Simulation summary

BeAg2SnTe3Se [P1] by PBE0 → volume 29 A^3/atom
Sn3CdO4 [Amm2] by r2SCAN+D3(BJ) (remark: without LO-TO splitting) → highest phonon wavenumber at q = 0 (without LO–TO splitting) 534 cm-1
SrBaSb2O4Cl2 [Amm2] by optB86b-vdW → ΔE_f -2.3 eV atom⁻¹
MoNi2 [Cmcm] by optB88-vdW → volume 12 A^3/atom
Al2In2PAs3 [P-4m2] by GW (G0W0@r2SCAN) → computed bandgap 1.8 eV
Ga5P2As3 [Imm2] by DFT-PBEsol (remark: doubtful) → mean electronic dielectric constant ε_∞ 12.41, Tr(κ_L)/3 at 300 K 30.50 W/mK, Tr(κ_L)/3 at 300 K with zero isotopic mass variance 31.03 W/mK, n_∞ (orientational average) 3.522
AlAuTi [Cmcm] by DFT-HSE06 → volume 16 A^3/atom
HfS3 [P21/m], +1.8% [100]/[010] shear strain by r2SCAN+D3(BJ) (remark: without LO-TO splitting) → highest phonon wavenumber at q = 0 (without LO–TO splitting) 534 cm-1; vs experiment: unstrained HfS3 (P21/m): highest zone-centre phonon = 524 cm⁻¹ (298 K, Ag mode, Raman)
CaSrS4 [P2/c] by DFT-PBEsol → orientationally averaged effective hole mass (harmonic average) 0.587 m_0, isotropic shear modulus μ (Hill approximation) 18.67 GPa, Young's modulus E in the Hill approximation 49.50 GPa, VRH Poisson's ratio 0.326, aggregate compressional wave velocity V_P 4.921 km s⁻¹
Al3Ru2 [I4/mmm], biaxially strained by -4.5% in the (110) plane, cell otherwise fixed by DFT-HSE06 → computed bandgap 0.0 eV
Al8Zr3Y [P3m1] by N12 → ΔE_f -0.6 eV atom⁻¹
GaAl3Mg2O8 [Cm] by DFT-r2SCAN → lattice constant a 9.259 Å, b-axis lattice constant 2.799 Å, c-axis length 9.436 Å, density 4.445 g/cm^3, average nearest-neighbor distance 1.909 Å, β (conventional cell) 90.22 °
Al2Ni3AgHf2 [P-4m2] by r2SCAN+rVV10 → volume 15 A^3/atom
MgP2 [Pna21] by MS-PBEl → computed bandgap 1.8 eV
VMo2C [P63/mmc] by DFT-PBEsol → mean density of states in a window of roughly ±0.2 eV centred on E_F 0.776 states/eV per atom, spin polarisation in the vicinity of the Fermi level 1.04 %, maximum site-projected spin moment 0.662 Bohr magnetons
YPdGa2Al4 [P4/mmm] by DFT (LDA) → volume 18 A^3/atom
TiSrSi2O7 [Cmcm], uniaxial strain ∥ [001]: +0.75% by DFT-PBEsol → volume 12 A^3/atom
GeSi5 [C2/m] by DFT-PBEsol (remark: without LO-TO splitting) → highest phonon wavenumber at q = 0 (without LO–TO splitting) 498 cm-1
PtRhW [Imm2] by DFT-PBEsol → B_0 320 GPa
Sc4SnTe7 [P-3m1] by DFT (LDA) → ΔE_f -1.0 eV atom⁻¹
CdPt2Sc [I-4m2] by DFT-PBEsol → Debye temperature (elastic) 268.2 K
AlPd6Ta [P4/mmm] by EAM (force field) → isotropic shear modulus μ (Hill approximation) 21.38 GPa, Young's modulus E in the Hill approximation 61.24 GPa, second-order elastic constant C11 158.2 GPa, second-order elastic constant C12 156.8 GPa, second-order elastic constant C13 139.7 GPa, second-order elastic constant C33 162.9 GPa
ZnHg2CdTeS3 [Amm2], +4.5% [010]/[001] shear strain by DFT-HSE06 → computed E_g (direct) 0.885 eV, energy difference ΔE with respect to the unstrained lattice 4.987 meV per atom, tangential stress 1.335 GPa
coesite (SiO2) [C2/c], (010) plane strained biaxially by -0.5% by DFT-PBEsol → static ε_r 5; vs experiment: unstrained SiO2 (amorphous, fused quartz): static permittivity = 3.78 (at 1 kHz)